Calculated properties

the reaction CH3N* → CH3* + N* on Si-terminated C54-TiSi2(111) was studied in optB88-vdW//rev-vdW-DF2 (remark: not checked against measurements), where its reaction energy (each species adsorbed separately) equals -0.40 eV. the reaction CH2C(C)CH2* → CH2C(C)CH* + H* on Al-terminated RuAl(100) precovered with 1.9 tmm per nm² (1.07 nm² cell, tmm: trimethylenemethane) was studied in RPBE//rev-vdW-DF2 (remark: not checked against measurements), where its reaction energy (each species adsorbed separately) equals 1.46 eV. the reaction MoH(EtCp)* → MoH* + (EtCp)* on Mo(110) was studied in r2SCAN+rVV10//rev-vdW-DF2 (remark: this method puts whole depositions too far uphill), where its reaction energy (each species adsorbed separately) equals 0.23 eV. Within optB88-vdW//r2SCAN+rVV10, the reaction N-H* + Hf(OtBu)4 → N-Hf(OtBu)3* + tBuOH (Hf(OtBu)4 = tetrakis(tert-butoxo)hafnium) on AlN(0001) with θ(NH2) = 0.75 and θ(NH3) = 0.25 per top-layer Al atom (slab cell with a surface area of 1.00 nm²) (remark: not checked against measurements; the polar slab has an unscreened field) is found to have a reaction energy (from the separated reactants to the adsorbed products) of -0.34 eV, a reaction energy (from the separated reactants to the separated products) of 0.07 eV, a reaction energy (from the separated reactants to the separated products, with the surface annealed) of -1.35 eV and a desorption energy of the gaseous product of 0.41 eV.